B2GP-PLYP-D3(BJ)//ωB97X-D3(BJ) predicts that gaseous ZrFCl2 (name: dichlorofluorozirconium) (remark: not checked against measurements; a ground state's spin is unsure) has an adiabatic electron affinity of 1.25 eV and an anion vertical detachment energy of 1.33 eV.
ωB97M-V//ωB97X-D3(BJ) predicts that gaseous nOctSH (name: 1-octanethiol) (remark: not checked against measurements; the ion is at best metastable) has an adiabatic electron affinity (the anion is in loosely held pieces) of -0.51 eV and an anion vertical detachment energy (the anion is in loosely held pieces) of 2.64 eV.
r2SCAN-D4//ωB97X-D3(BJ) gives gaseous SnH3(NMe2) (name: (dimethylamido)trihydridotin) (remark: not checked against measurements; the ion is at best metastable) an adiabatic electron affinity of 0.05 eV and an anion vertical detachment energy of 1.26 eV.
PBE0-D3(BJ)//ωB97X-D3(BJ) gives gaseous SnH3(NEt2) (name: (diethylamido)trihydridotin) (remark: not checked against measurements; the ion is at best metastable) an adiabatic electron affinity of -0.12 eV and an anion vertical detachment energy of 1.26 eV.
ωB97M-V//ωB97X-D3(BJ) gives gaseous TiF3(CO) (name: carbonyltrifluorotitanium) (remark: not checked against measurements) an adiabatic electron affinity of 1.80 eV.
PBE0-D3(BJ)//ωB97X-D3(BJ) gives gaseous AlMe(OH2) (name: aqua(methyl)aluminium) (remark: not checked against measurements; more diffuse functions might bind the anion more; the ion is at best metastable; a dipole-bound anion wouldn't show in this basis) an adiabatic electron affinity (the anion is in loosely held pieces) of 0.16 eV.
B2GP-PLYP-D3(BJ)//ωB97X-D3(BJ) predicts that gaseous SeH(SiH3) (name: hydrido(silyl)selenium) (remark: not checked against measurements; the ion is at best metastable) has an adiabatic electron affinity of -0.34 eV and an anion vertical detachment energy of 1.25 eV.
ωB97M-V//ωB97X-D3(BJ) predicts that gaseous CoF2(NH2) (name: amidodifluorocobalt) (remark: not checked against measurements; a structure keeps a stray imaginary mode) has an adiabatic electron affinity of 2.94 eV.
ωB97M-V//ωB97X-D3(BJ) predicts that gaseous GeMe2F2 (name: difluorodimethylgermane) (remark: not checked against measurements; the ion is at best metastable; a dipole-bound anion wouldn't show in this basis) has an adiabatic electron affinity of -0.21 eV.
B2GP-PLYP-D3(BJ)//ωB97X-D3(BJ) gives gaseous IrCl3(NH2) (name: amidotrichloroiridium) (remark: not checked against measurements; spin-contaminated; a ground state's spin is unsure) an adiabatic electron affinity of 3.87 eV.
r2SCAN-D4//ωB97X-D3(BJ) predicts that gaseous BMeBr2 (name: dibromo(methyl)borane) (remark: not checked against measurements) has an adiabatic electron affinity of 0.53 eV and an anion vertical detachment energy of 1.54 eV.
ωB97M-V//ωB97X-D3(BJ) gives gaseous SiEt2Cl2 (name: dichlorodiethylsilane) (remark: the ion is at best metastable) an adiabatic electron affinity of -0.13 eV.
CCSD(T)//ωB97X-D3(BJ) gives gaseous ClO3 (name: chlorine trioxide) an adiabatic electron affinity of 4.13 eV.
PBE0-D3(BJ)//ωB97X-D3(BJ) predicts that gaseous AlMe2(OtBu) (name: (tert-butoxo)dimethylaluminium) (remark: not checked against measurements; the ion is at best metastable) has an adiabatic electron affinity of 0.00 eV and an anion vertical detachment energy of 0.79 eV.
ωB97M-V//ωB97X-D3(BJ) predicts that gaseous SiCpH3 (name: (cyclopentadienyl)silane) (remark: not checked against measurements; the ion is at best metastable) has an adiabatic electron affinity of -0.62 eV and an anion vertical detachment energy of 1.54 eV.
ωB97M-V//ωB97X-D3(BJ) gives gaseous ZrH(NHMe)2 (name: hydridobis(methylamido)zirconium) (remark: not checked against measurements) an adiabatic electron affinity of 0.20 eV.
B2GP-PLYP-D3(BJ)//ωB97X-D3(BJ) gives gaseous LiCl (name: lithium chloride) an adiabatic electron affinity of 0.59 eV.
B2GP-PLYP-D3(BJ)//ωB97X-D3(BJ) gives gaseous C6F14 (name: perfluorohexane) (remark: not checked against measurements) an adiabatic electron affinity (the anion is much stretched) of 0.11 eV and an anion vertical detachment energy (the anion is much stretched) of 3.12 eV.
ωB97M-V//ωB97X-D3(BJ) gives gaseous CF2ClCF2 (remark: not checked against measurements) an adiabatic electron affinity (the anion is in loosely held pieces) of 2.48 eV.
PBE0-D3(BJ)//ωB97X-D3(BJ) predicts that gaseous Te(SiMe3)2 (name: bis(trimethylsilyl)tellurium) (remark: not checked against measurements; the ion is at best metastable) has an adiabatic electron affinity of -0.31 eV and an anion vertical detachment energy of 1.40 eV.
PBE0-D3(BJ)//ωB97X-D3(BJ) gives gaseous WClBr (name: bromochlorotungsten) (remark: not checked against measurements; a ground state's spin is unsure; the ion may have a lower form) an adiabatic electron affinity of 1.94 eV and an anion vertical detachment energy of 2.22 eV.
r2SCAN-D4//ωB97X-D3(BJ) gives gaseous ZnMe(SiH3) (name: methyl(silyl)zinc) (remark: not checked against measurements; the ion is at best metastable) an adiabatic electron affinity of 0.05 eV and an anion vertical detachment energy of 0.68 eV.
r2SCAN-D4//ωB97X-D3(BJ) gives gaseous TaEtCl3 (name: trichloro(ethyl)tantalum) (remark: not checked against measurements; a ground state's spin is unsure) an adiabatic electron affinity of 1.28 eV and an anion vertical detachment energy of 1.73 eV.
ωB97M-V//ωB97X-D3(BJ) predicts that gaseous TaF4(SMe2) (name: (dimethyl sulfide)tetrafluorotantalum) (remark: not checked against measurements) has an adiabatic electron affinity (the anion is in loosely held pieces) of 1.48 eV.
PBE0-D3(BJ)//ωB97X-D3(BJ) gives gaseous SeEt2 (name: diethylselenium) (remark: not checked against measurements; the ion is at best metastable) an adiabatic electron affinity (the anion is in loosely held pieces) of -0.63 eV and an anion vertical detachment energy (the anion is in loosely held pieces) of 1.89 eV.
B2GP-PLYP-D3(BJ)//ωB97X-D3(BJ) gives gaseous SiCl2(NMe2)2 (name: dichlorobis(dimethylamino)silane) (remark: not checked against measurements; the ion is at best metastable; a dipole-bound anion wouldn't show in this basis) an adiabatic electron affinity of -0.29 eV.
ωB97M-V//ωB97X-D3(BJ) gives gaseous TeOF (name: fluorooxotellurium) an adiabatic electron affinity of 1.98 eV.
r2SCAN-D4//ωB97X-D3(BJ) gives gaseous CF2Cl (name: chlorodifluoromethyl radical) (remark: this method's mean absolute error is over its lab check's limit) an adiabatic electron affinity of 1.88 eV.
r2SCAN-D4//ωB97X-D3(BJ) gives gaseous AuI (name: gold monoiodide) (remark: not checked against measurements) an adiabatic electron affinity of 2.22 eV.
ωB97M-V//ωB97X-D3(BJ) gives gaseous SOCl (name: chlorooxosulfur) (remark: a ground state's spin is unsure) an adiabatic electron affinity of 1.81 eV.
ωB97M-V//ωB97X-D3(BJ) gives gaseous YCl(SMe) (name: chloro(methanethiolato)yttrium) (remark: not checked against measurements) an adiabatic electron affinity of 1.36 eV.
CCSD(T)//ωB97X-D3(BJ) predicts that gaseous InMe(NH2) (name: amido(methyl)indium) (remark: not checked against measurements; a structure keeps a stray imaginary mode) has an adiabatic electron affinity of 1.56 eV and an anion vertical detachment energy of 1.77 eV.